First-principles data

orpiment (As₂S₃) (P2₁/c, no. 14), -3.6% [001] uniaxial strain by r2SCAN+D3(BJ) → longest S–neighbour distance in the first coordination sphere 2.282 Å, average lateral strain 2.021 %
Sr₁₀N₄SeS₃ (P1, no. 1) by hybrid DFT (HSE06) → longest S–neighbour distance in the first coordination sphere 3.181 Å
Ti₂NbMoS₈ (Pmm2, no. 25), -2% [100] uniaxial strain by r2SCAN+rVV10 → longest S–neighbour distance in the first coordination sphere 2.485 Å, average lateral strain 0.436 %
CaMgHg₂Zn₃S₇ (Cm, no. 8), 2 GPa by hybrid DFT (HSE06) → longest S–neighbour distance in the first coordination sphere 2.673 Å, relative volume change -3.073 %
Mo₂S₃ (P2₁/m, no. 11), +0.5% [010] uniaxial strain by DFT (r2SCAN) → longest S–neighbour distance in the first coordination sphere 2.694 Å
S (Cmcm, no. 63), 1.5 GPa by HSE06+D3 → longest S–neighbour distance in the first coordination sphere 1.859 Å, relative volume change -12.10 %
InGaSSe (Pmn2₁, no. 31) by DFT (r2SCAN) → longest S–neighbour distance in the first coordination sphere 2.550 Å
C16H6S6 (C2/c), at 3 GPa by r2SCAN+D3(BJ) → longest S–neighbour distance in the first coordination sphere 1.740 Å, relative volume change -12.46 %
Li₄SnSiS₆ (P1, no. 1), +1.5% [100] uniaxial strain by hybrid DFT (HSE06) → longest S–neighbour distance in the first coordination sphere 2.600 Å, average lateral strain -0.440 %
TiZr2S5Se (Cm), -0.75% biaxial strain in the (001) plane by r2SCAN+D3(BJ) → longest S–neighbour distance in the first coordination sphere 2.574 Å, ε⊥ (normal to the (001) plane) 0.522 %
C₂₈H₁₆S₂ (P2₁/c, no. 14), 1.5 GPa by r2SCAN+D3(BJ) → longest S–neighbour distance in the first coordination sphere 1.741 Å, relative volume change -7.971 %
PbCdSn₄S₆ (P2/m, no. 10), 8 GPa by DFT (r2SCAN) → longest S–neighbour distance in the first coordination sphere 2.883 Å, relative volume change -10.33 %
thiourea (CH₄N₂S) phase VI, 1 GPa by r2SCAN+D3(BJ) → longest S–neighbour distance in the first coordination sphere 1.710 Å, relative volume change -6.147 %
C₂₄H₁₂Cl₄N₄O₂S₈ (P1̄, no. 2), 1.5 GPa by r2SCAN+D3(BJ) → longest S–neighbour distance in the first coordination sphere 1.742 Å, relative volume change -7.480 %
SO₂ (Aea2, no. 41), -1% [010] uniaxial strain by HSE06+D3 → longest S–neighbour distance in the first coordination sphere 1.423 Å, average lateral strain 0.303 %
C₁₄H₄S₁₂ (P2₁, no. 4), -1.6% [100] uniaxial strain by HSE06+D3 → longest S–neighbour distance in the first coordination sphere 1.753 Å
CsNaZnS₂ (C2/c, no. 15), +1.5% [100] uniaxial strain by hybrid DFT (HSE06) → longest S–neighbour distance in the first coordination sphere 2.418 Å, average lateral strain -0.572 %
Ag₂CdSnTeS₂Se (Cm, no. 8), -1.2% [010] uniaxial strain by hybrid DFT (HSE06) → longest S–neighbour distance in the first coordination sphere 2.591 Å, average lateral strain 0.382 %
Li2CuSbS4 (Pc), -1% biaxial strain in the (001) plane by DFT (r2SCAN) → longest S–neighbour distance in the first coordination sphere 2.473 Å, ε⊥ (normal to the (001) plane) 1.007 %
C₁₈H₁₀S₄ (P1̄, no. 2), 6 GPa by r2SCAN+D3(BJ) → longest S–neighbour distance in the first coordination sphere 1.745 Å, relative volume change -21.36 %
Cu₂CdSiS₄ (Pmn2₁, no. 31), -0.75% biaxial strain parallel to (010) by hybrid DFT (HSE06) → longest S–neighbour distance in the first coordination sphere 2.554 Å, ε⊥ (normal to the (010) plane) 0.731 %
KAuCdS₂ (P2/c, no. 13), -0.5% [100] uniaxial strain by hybrid DFT (HSE06) → longest S–neighbour distance in the first coordination sphere 2.619 Å, average lateral strain 0.131 %
HfS₃ (Cmcm, no. 63) by HSE06+D3 → longest S–neighbour distance in the first coordination sphere 2.693 Å
Ag₂SnS₂Te (Cmc2₁, no. 36), +1% [100] uniaxial strain by hybrid DFT (HSE06) → longest S–neighbour distance in the first coordination sphere 2.585 Å, average lateral strain -0.318 %
SnPt₄S₁₀ (C2/m, no. 12), 3 GPa by r2SCAN+D3(BJ) → longest S–neighbour distance in the first coordination sphere 2.538 Å, relative volume change -7.941 %
C₆H₅N₃OS (P2₁, no. 4), 4 GPa by r2SCAN+D3(BJ) → longest S–neighbour distance in the first coordination sphere 1.711 Å, relative volume change -14.38 %